Q: What does r2SCAN+rVV10 give for monoclinic Sn4TeSe3 in Pm?
A: The Vzz(Te) is -9.62 ×10²¹ V/m² and the EFG asymmetry (Te) is 0.91.

Q: What does r2SCAN+rVV10 give for triclinic PdC10N2H8Br2Cl2 in P-1?
A: The Vzz(N) is -3.88 ×10²¹ V/m², the EFG asymmetry (N) is 0.14, the magnitude of the N quadrupole coupling constant is 1.92 MHz, the highest pure quadrupole resonance frequency of nitrogen is 1.50 MHz, the Vzz(Br) is 76.0 ×10²¹ V/m² and the EFG asymmetry (Br) is 0.10.

Task: estimate the DFT (r2SCAN) result for tetragonal lanthanum cobalt rhodium phosphide LaCoRhP2 in I-4m2.
Answer: Vzz(La) -1.31 ×10²¹ V/m², EFG asymmetry (La) 0.06, magnitude of the La quadrupole coupling constant 6.50 MHz, highest pure quadrupole resonance frequency of lanthanum 1.39 MHz, Vzz(Co) 0.54 ×10²¹ V/m² and EFG asymmetry (Co) 0.03

Q: What does DFT (r2SCAN) give for tetragonal Ca2Ir2GeSi in P4mm?
A: The Vzz(Ge) is -2.29 ×10²¹ V/m², the EFG asymmetry (Ge) is 0.00, the magnitude of the Ge quadrupole coupling constant is 10.9 MHz, the highest pure quadrupole resonance frequency of germanium is 1.81 MHz, the Vzz(Si) is -0.28 ×10²¹ V/m² and the EFG asymmetry (Si) is 0.00.

Task: estimate the DFT (r2SCAN) result for rhombohedral intermetallic Y2Ag2Zn15 in R-3m.
Answer: Vzz(Y) -0.75 ×10²¹ V/m², EFG asymmetry (Y) 0.00, Vzz(Ag) 2.21 ×10²¹ V/m² and EFG asymmetry (Ag) 0.00

Q: What does DFT (r2SCAN) give for Sc(O2)(PO4) in P21/c?
A: The Vzz(Sc) is 2.03 ×10²¹ V/m², the EFG asymmetry (Sc) is 0.75, the magnitude of the Sc quadrupole coupling constant is 10.8 MHz, the highest pure quadrupole resonance frequency of scandium is 2.18 MHz, the Vzz(P) is 0.23 ×10²¹ V/m² and the EFG asymmetry (P) is 0.81.

Q: What does DFT (r2SCAN) give for hexagonal lithium monoboride in P6_3/mmc?
A: The Vzz(Li) is 0.12 ×10²¹ V/m², the EFG asymmetry (Li) is 0.00, the magnitude of the Li quadrupole coupling constant is 0.115 MHz, the highest pure quadrupole resonance frequency of lithium is 0.058 MHz, the Vzz(B) is -2.59 ×10²¹ V/m² and the EFG asymmetry (B) is 0.00.

Task: estimate the DFT (r2SCAN) result for Ta2FePtSn2 in I-42d.
Answer: Vzz(Sn) -4.86 ×10²¹ V/m² and EFG asymmetry (Sn) 0.93

Q: What does DFT (r2SCAN) give for NaAmO2 in I41/amd?
A: The Vzz(Na) is 2.05 ×10²¹ V/m², the EFG asymmetry (Na) is 0.00, the magnitude of the Na quadrupole coupling constant is 5.15 MHz, the highest pure quadrupole resonance frequency of sodium is 2.57 MHz, the Vzz(O) is 0.53 ×10²¹ V/m² and the EFG asymmetry (O) is 0.46.

Task: estimate the DFT (r2SCAN) result for tetragonal YRuAsO in P4/nmm.
Answer: Vzz(As) -6.50 ×10²¹ V/m², EFG asymmetry (As) 0.00, magnitude of the As quadrupole coupling constant 48.9 MHz, highest pure quadrupole resonance frequency of arsenic 24.4 MHz and Vzz(O) 0.02 ×10²¹ V/m²

Q: What does r2SCAN+U give for orthorhombic strontium calcium manganese oxide SrCaMn2O6 in Cmmm?
A: The Vzz(Sr) is 5.84 ×10²¹ V/m², the EFG asymmetry (Sr) is 0.41, the magnitude of the Sr quadrupole coupling constant is 43.1 MHz, the highest pure quadrupole resonance frequency of strontium is 7.08 MHz, the Vzz(Ca) is 2.82 ×10²¹ V/m² and the EFG asymmetry (Ca) is 0.25.

Task: estimate the DFT (r2SCAN) result for tetragonal intermetallic MnPt3 in I4/mmm.
Answer: Vzz(Mn) -0.11 ×10²¹ V/m², EFG asymmetry (Mn) 0.00, magnitude of the Mn quadrupole coupling constant 0.841 MHz and highest pure quadrupole resonance frequency of manganese 0.252 MHz